Calculated properties

amorphous Ga2O3, O atom (neighbours Ga at 1.87 Å (which has 4 O), Ga at 1.88 Å (4 O), Ga at 1.89 Å (3 O); 3.6 Å from the defect) at an O vacancy holding one H (charge 0; as H on metal; the missing O was bonded to 3 Ga; nearest metals Ga at 1.9 Å, Ga at 2.1 Å, Ga at 2.3 Å, Ga at 3.1 Å and Ga at 3.1 Å) | HSE06 on r2SCAN geometries (remark: a learned potential made the glass; this form is never the stable one in HSE06) | l = 0 component of the spin population in the atom's PAW augmentation sphere 0.011 electrons | p-orbital spin population in the atom's PAW sphere 0.041 electrons
amorphous Ga-Zn mixed oxide with a molar Ga-to-Zn ratio of 1:1, Ga atom (neighbours O at 1.79, 1.84, 1.87 and 1.89 Å; nearest metal Zn at 2.80 Å; 6.04 Å from the defect) at an O vacancy holding one H (charge 0; as H on metal; the missing O was bonded to 1 Ga and 3 Zn; nearest metals Zn at 1.7 Å, Zn at 2.0 Å, Ga at 2.2 Å, Zn at 2.7 Å and Zn at 3.0 Å) | DFT-r2SCAN (remark: a learned potential made the glass; it may ionize in a larger cell; this form is never the stable one in HSE06) | l = 0 component of the spin population in the atom's PAW augmentation sphere 0.005 electrons | p-orbital spin population in the atom's PAW sphere 0.002 electrons | local d spin magnetization in the PAW sphere 0.000 electrons
amorphous indium gallium zinc oxide with an atomic ratio of In:Ga:Zn = 3:1:1, In atom (neighbours O at 2.07, 2.08, 2.09 and 2.33 Å; nearest metal Ga at 2.94 Å; 2.96 Å from the defect) at an O vacancy holding one H (charge 0; as H on metal; the missing O was bonded to 1 In and 3 Zn; nearest metals Zn at 2.0 Å, Zn at 2.0 Å, In at 2.2 Å, Zn at 2.8 Å and In at 3.0 Å) | DFT-r2SCAN (remark: a learned potential made the glass; it may ionize in a larger cell; this form is never the stable one in HSE06) | l = 0 component of the spin population in the atom's PAW augmentation sphere 0.070 electrons | p-orbital spin population in the atom's PAW sphere 0.036 electrons | local d spin magnetization in the PAW sphere 0.006 electrons
InGaZnO4 (amorphous, low density, 4.75 g/cm³), In atom (neighbours O at 2.02, 2.11, 2.16 and 2.30 Å; H at 2.37 Å; nearest metal Zn at 2.80 Å; 2.32 Å from the defect) at an O vacancy holding one H (charge 0; as H on metal; the missing O was bonded to 3 In; nearest metals In at 2.2 Å, In at 2.3 Å, In at 2.4 Å, Zn at 3.2 Å and In at 3.7 Å) | LAK on r2SCAN geometries (remark: a learned potential made the glass; it may ionize in a larger cell; this form is never the stable one in HSE06) | l = 0 component of the spin population in the atom's PAW augmentation sphere 0.012 electrons | p-orbital spin population in the atom's PAW sphere 0.023 electrons | local d spin magnetization in the PAW sphere 0.015 electrons
amorphous In-Ga-Zn oxide (In:Ga:Zn = 2:3:1), In atom (neighbours O at 2.05, 2.10, 2.14, 2.40 and 2.49 Å; nearest metal Ga at 3.15 Å; 2.13 Å from the defect) at an O vacancy holding one H (charge 0; as H on metal; the missing O was bonded to 2 In and 2 Ga; nearest metals Ga at 2.0 Å, In at 2.1 Å, Ga at 2.2 Å, In at 2.2 Å and Zn at 3.4 Å) | DFT-r2SCAN (remark: a learned potential made the glass; it may ionize in a larger cell; this form is never the stable one in HSE06) | l = 0 component of the spin population in the atom's PAW augmentation sphere 0.024 electrons | p-orbital spin population in the atom's PAW sphere 0.008 electrons | local d spin magnetization in the PAW sphere 0.003 electrons
amorphous Ga-Zn oxide (Ga:Zn = 2:1), Ga atom (neighbours O at 1.83, 1.90, 1.93 and 2.01 Å; nearest metal Ga at 2.88 Å; 1.76 Å from the defect) at an O vacancy (charge +1; the missing O was bonded to 2 Ga and 1 Zn; nearest metals Ga at 1.7 Å, Ga at 1.8 Å, Zn at 2.1 Å, Zn at 3.1 Å and Ga at 3.3 Å) | HSE06 on r2SCAN geometries (remark: a learned potential made the glass; this form is never the stable one in HSE06) | l = 0 component of the spin population in the atom's PAW augmentation sphere 0.026 electrons | p-orbital spin population in the atom's PAW sphere 0.035 electrons | local d spin magnetization in the PAW sphere 0.012 electrons
amorphous In-Ga mixed oxide with a molar In-to-Ga ratio of 1:2, O atom (neighbours Ga at 1.79 Å (which has 4 O), In at 2.06 Å (4 O), In at 2.19 Å (6 O); 2.96 Å from the defect) at an O vacancy (charge +1; the missing O was bonded to 1 In and 2 Ga; nearest metals Ga at 2.0 Å, In at 2.0 Å, Ga at 2.5 Å, Ga at 3.0 Å and Ga at 3.4 Å) | DFT-r2SCAN (remark: a learned potential made the glass; this form is never the stable one in HSE06) | l = 0 component of the spin population in the atom's PAW augmentation sphere 0.007 electrons | p-orbital spin population in the atom's PAW sphere 0.048 electrons
amorphous In-Ga-Zn oxide (In:Ga:Zn = 5:1:3), In atom (neighbours O at 2.07, 2.10, 2.12, 2.15 and 2.29 Å; nearest metal In at 3.21 Å; 3.31 Å from the defect) at an O vacancy with one H 2.4 Å away (charge 0; as H on metal; the missing O was bonded to 2 In, 1 Ga and 1 Zn; the metals nearest to the vacant site are In at 2.0 Å, In at 2.0 Å, In at 2.6 Å, In at 3.3 Å and Ga at 3.5 Å) | LAK on r2SCAN geometries (remark: a learned potential made the glass; the structure isn't a minimum in HSE06; it may ionize in a larger cell; this form is never the stable one in HSE06) | l = 0 component of the spin population in the atom's PAW augmentation sphere 0.005 electrons | p-orbital spin population in the atom's PAW sphere 0.000 electrons | local d spin magnetization in the PAW sphere 0.000 electrons
amorphous Ga-Zn mixed oxide with a molar Ga-to-Zn ratio of 1:2, Zn atom (neighbours O at 1.92, 2.01 and 2.03 Å; nearest metal Zn at 2.80 Å; 1.88 Å from the defect) at an O vacancy with one H 2.9 Å away (charge 0; as H on metal; the missing O was bonded to 1 Ga and 3 Zn; the metals nearest to the vacant site are Zn at 1.7 Å, Zn at 1.9 Å, Ga at 3.4 Å, Zn at 3.4 Å and Ga at 3.6 Å) | HSE06 on r2SCAN geometries (remark: a learned potential made the glass; this form is never the stable one in HSE06) | l = 0 component of the spin population in the atom's PAW augmentation sphere 0.069 electrons | p-orbital spin population in the atom's PAW sphere 0.051 electrons | local d spin magnetization in the PAW sphere -0.002 electrons
amorphous In-Zn mixed oxide with a molar In-to-Zn ratio of 1:1, In atom (neighbours O at 2.01, 2.03 and 2.14 Å; nearest metal Zn at 2.88 Å; 2.89 Å from the defect) with the most spin in its sphere at an O vacancy holding one H (charge 0; as H on metal; the missing O was bonded to 1 In and 2 Zn; nearest metals Zn at 1.6 Å, In at 2.1 Å, Zn at 2.3 Å, In at 2.9 Å and Zn at 3.4 Å) | LAK on r2SCAN geometries (remark: a learned potential made the glass; this form is never the stable one in HSE06) | l = 0 component of the spin population in the atom's PAW augmentation sphere 0.094 electrons | p-orbital spin population in the atom's PAW sphere 0.098 electrons | local d spin magnetization in the PAW sphere 0.001 electrons
amorphous In-Ga mixed oxide with a molar In-to-Ga ratio of 1:1, O atom (neighbours Ga at 1.85 Å (which has 4 O), Ga at 1.89 Å (4 O), In at 2.15 Å (3 O); 3.87 Å from the defect) at an O vacancy holding one H (charge 0; as H on metal; the missing O was bonded to 3 In and 1 Ga; nearest metals Ga at 2.1 Å, In at 2.5 Å, In at 2.7 Å, In at 3.2 Å and In at 3.2 Å) | DFT-r2SCAN (remark: a learned potential made the glass; this form is never the stable one in HSE06) | l = 0 component of the spin population in the atom's PAW augmentation sphere 0.006 electrons | p-orbital spin population in the atom's PAW sphere 0.048 electrons
amorphous In-Zn mixed oxide with a molar In-to-Zn ratio of 2:1, In atom (neighbours O at 1.99, 2.07 and 2.10 Å; nearest metal In at 2.99 Å; 2.8 Å from the defect) at an O vacancy holding one H (charge 0; as H on metal; the missing O was bonded to 3 In; nearest metals In at 2.1 Å, In at 2.2 Å, In at 2.8 Å, In at 2.9 Å and In at 3.5 Å) | DFT-r2SCAN (remark: a learned potential made the glass; the structure isn't a minimum in HSE06; this form is never the stable one in HSE06) | l = 0 component of the spin population in the atom's PAW augmentation sphere 0.054 electrons | p-orbital spin population in the atom's PAW sphere 0.054 electrons | local d spin magnetization in the PAW sphere 0.010 electrons
amorphous indium gallium zinc oxide with an atomic ratio of In:Ga:Zn = 3:2:1, In atom (neighbours O at 2.06, 2.16, 2.21, 2.29, 2.35, 2.40 and 2.48 Å; nearest metal Zn at 2.88 Å; 4.09 Å from the defect) at an O vacancy holding one H (charge 0; as H on metal; the missing O was bonded to 4 In; nearest metals In at 2.1 Å, In at 2.1 Å, In at 2.1 Å, In at 2.6 Å and In at 2.9 Å) | HSE06 on r2SCAN geometries (remark: a learned potential made the glass; it may ionize in a larger cell; this form is never the stable one in HSE06) | l = 0 component of the spin population in the atom's PAW augmentation sphere 0.004 electrons | p-orbital spin population in the atom's PAW sphere 0.002 electrons | local d spin magnetization in the PAW sphere 0.001 electrons
amorphous Ga-Zn mixed oxide with a molar Ga-to-Zn ratio of 5:1, Ga atom (neighbours O at 1.85, 1.88 and 1.90 Å; nearest metal Ga at 3.07 Å; 5.88 Å from the defect) with the most spin in its sphere at an O vacancy (charge +1; the missing O was bonded to 4 Ga; nearest metals Ga at 1.8 Å, Ga at 2.0 Å, Ga at 2.2 Å, Ga at 2.4 Å and Ga at 3.0 Å) | DFT-r2SCAN (remark: a learned potential made the glass; this form is never the stable one in HSE06) | l = 0 component of the spin population in the atom's PAW augmentation sphere 0.160 electrons | p-orbital spin population in the atom's PAW sphere 0.117 electrons | local d spin magnetization in the PAW sphere 0.000 electrons
amorphous indium gallium zinc oxide with an atomic ratio of In:Ga:Zn = 1:3:6, In atom (neighbours O at 2.06, 2.09, 2.14, 2.16 and 2.33 Å; nearest metal In at 3.23 Å; 7.03 Å from the defect) at an O vacancy holding one H (charge 0; as H on metal; the missing O was bonded to 2 Ga and 1 Zn; nearest metals Ga at 1.7 Å, Zn at 2.0 Å, Ga at 2.3 Å, Zn at 3.2 Å and Ga at 3.3 Å) | DFT-r2SCAN (remark: a learned potential made the glass; this form is never the stable one in HSE06) | l = 0 component of the spin population in the atom's PAW augmentation sphere 0.003 electrons | p-orbital spin population in the atom's PAW sphere 0.002 electrons | local d spin magnetization in the PAW sphere 0.001 electrons
amorphous indium gallium zinc oxide with an atomic ratio of In:Ga:Zn = 4:1:1, O atom (neighbours Ga at 1.81 Å (which has 3 O), In at 2.12 Å (6 O), In at 2.25 Å (5 O); 3.59 Å from the defect) at an O vacancy (charge +1; the missing O was bonded to 2 In, 1 Ga and 1 Zn; nearest metals Zn at 1.9 Å, Ga at 2.0 Å, In at 2.5 Å, In at 2.7 Å and Ga at 3.2 Å) | DFT-r2SCAN (remark: a learned potential made the glass; the structure isn't a minimum in HSE06; this form is never the stable one in HSE06) | l = 0 component of the spin population in the atom's PAW augmentation sphere 0.004 electrons | p-orbital spin population in the atom's PAW sphere 0.078 electrons
amorphous In-Ga-Zn oxide (In:Ga:Zn = 1:4:1), H atom (neighbours Ga at 1.68 Å (which has 4 O), In at 2.02 Å (5 O); nearest O at 2.60 and 2.85 Å) at an O vacancy holding one H (charge 0; as H on metal; the missing O was bonded to 1 In, 1 Ga and 1 Zn; nearest metals In at 1.9 Å, Ga at 1.9 Å, Zn at 2.3 Å, Ga at 3.5 Å and Ga at 3.7 Å) | LAK on r2SCAN geometries (remark: a learned potential made the glass; it may ionize in a larger cell; this form is never the stable one in HSE06) | l = 0 component of the spin population in the atom's PAW augmentation sphere 0.011 electrons
amorphous In-Zn mixed oxide with a molar In-to-Zn ratio of 5:1, H atom (neighbours In at 1.82 Å (which has 6 O), In at 2.24 Å (4 O), In at 2.26 Å (5 O); nearest O at 2.27 and 2.41 Å) at an O vacancy with one H 2.3 Å away (charge 0; as H on metal; the missing O was bonded to 3 In; the metals nearest to the vacant site are In at 1.9 Å, In at 2.1 Å, In at 2.2 Å, In at 2.9 Å and In at 3.3 Å) | DFT-r2SCAN (remark: a learned potential made the glass; it may ionize in a larger cell; this form is never the stable one in HSE06) | l = 0 component of the spin population in the atom's PAW augmentation sphere 0.024 electrons
amorphous In-Zn mixed oxide with a molar In-to-Zn ratio of 1:5, O atom (neighbours Zn at 1.99 Å (which has 4 O), Zn at 2.01 Å (3 O), Zn at 2.02 Å (4 O), In at 2.19 Å (5 O); 2.57 Å from the defect) at an O vacancy with one H 3.3 Å away (charge 0; as H on metal; the missing O was bonded to 4 Zn; the metals nearest to the vacant site are In at 1.8 Å, Zn at 2.0 Å, Zn at 2.1 Å, In at 2.5 Å and Zn at 3.4 Å) | HSE06 on r2SCAN geometries (remark: a learned potential made the glass; it may ionize in a larger cell; this form is never the stable one in HSE06) | l = 0 component of the spin population in the atom's PAW augmentation sphere 0.009 electrons | p-orbital spin population in the atom's PAW sphere 0.053 electrons
amorphous indium gallium zinc oxide with an atomic ratio of In:Ga:Zn = 3:1:2, O atom (neighbours Ga at 1.88 Å (which has 3 O), Ga at 1.90 Å (4 O), Ga at 1.95 Å (4 O); 2.96 Å from the defect) at an O vacancy with one H 2.2 Å away (charge 0; as H on metal; the missing O was bonded to 2 In and 1 Ga; the metals nearest to the vacant site are Ga at 1.7 Å, In at 2.0 Å, In at 2.4 Å, Ga at 3.4 Å and Zn at 3.5 Å) | HSE06 on r2SCAN geometries (remark: a learned potential made the glass; this form is never the stable one in HSE06) | l = 0 component of the spin population in the atom's PAW augmentation sphere 0.005 electrons | p-orbital spin population in the atom's PAW sphere 0.039 electrons
amorphous indium gallium zinc oxide with an atomic ratio of In:Ga:Zn = 2:1:3, In atom (neighbours O at 2.06, 2.09, 2.16, 2.16 and 2.19 Å; nearest metal Zn at 2.99 Å; 4.42 Å from the defect) at an O vacancy with one H 3.0 Å away (charge 0; as H on metal; the missing O was bonded to 2 In and 2 Zn; the metals nearest to the vacant site are In at 1.8 Å, Zn at 2.1 Å, Zn at 2.1 Å, Zn at 2.5 Å and Zn at 3.4 Å) | LAK on r2SCAN geometries (remark: a learned potential made the glass; the structure isn't a minimum in HSE06; this form is never the stable one in HSE06) | l = 0 component of the spin population in the atom's PAW augmentation sphere 0.003 electrons | p-orbital spin population in the atom's PAW sphere 0.002 electrons | local d spin magnetization in the PAW sphere 0.001 electrons
amorphous indium gallium zinc oxide with an atomic ratio of In:Ga:Zn = 1:1:2, Zn atom (neighbours O at 1.99, 2.03, 2.03 and 2.05 Å; H at 2.02 Å; nearest metal Zn at 2.87 Å; 2.02 Å from the defect) at an O vacancy holding one H (charge 0; as H on metal; the missing O was bonded to 1 In, 1 Ga and 2 Zn; nearest metals In at 1.6 Å, Zn at 2.3 Å, Zn at 2.4 Å, Ga at 2.4 Å and Ga at 3.5 Å) | LAK on r2SCAN geometries (remark: a learned potential made the glass; this form is never the stable one in HSE06) | l = 0 component of the spin population in the atom's PAW augmentation sphere 0.003 electrons | p-orbital spin population in the atom's PAW sphere 0.003 electrons | local d spin magnetization in the PAW sphere 0.005 electrons
amorphous indium gallium zinc oxide with an atomic ratio of In:Ga:Zn = 2:1:1, In atom (neighbours O at 2.09, 2.12 and 2.17 Å; H at 1.91 Å; nearest metal Ga at 3.17 Å; 1.71 Å from the defect) with the most spin in its sphere at an O vacancy holding one H (charge 0; as H on metal; the missing O was bonded to 2 In and 1 Ga; nearest metals In at 1.7 Å, Ga at 2.0 Å, In at 2.2 Å, Zn at 3.8 Å and In at 3.9 Å) | LAK on r2SCAN geometries (remark: a learned potential made the glass; it may ionize in a larger cell; this form is never the stable one in HSE06) | l = 0 component of the spin population in the atom's PAW augmentation sphere 0.075 electrons | p-orbital spin population in the atom's PAW sphere 0.054 electrons | local d spin magnetization in the PAW sphere 0.009 electrons
amorphous indium gallium zinc oxide with an atomic ratio of In:Ga:Zn = 2:1:2, H atom (neighbours Zn at 1.69 Å (which has 2 O), In at 1.84 Å (4 O); nearest O at 2.78 and 2.79 Å) at an O vacancy holding one H (charge 0; as H on metal; the missing O was bonded to 2 In and 1 Zn; nearest metals Zn at 1.8 Å, In at 2.2 Å, In at 2.3 Å, Zn at 2.9 Å and Ga at 3.5 Å) | DFT-r2SCAN (remark: a learned potential made the glass; it may ionize in a larger cell; this form is never the stable one in HSE06) | l = 0 component of the spin population in the atom's PAW augmentation sphere 0.010 electrons